First-principles data

[HSE06] ferroelectric orthorhombic hafnia, titanium–vacancy defect pair (Ti_{Hf}–Va_{Hf}) (remark: Ti_Hf–v_Hf can rearrange into a lower defect): net spin moment (charge -2) = 0 μB
[HSE06] α-quartz silicon dioxide, interstitial hydrogen: net spin moment (charge +1) = 0 μB, net spin moment (charge -1) = 0 μB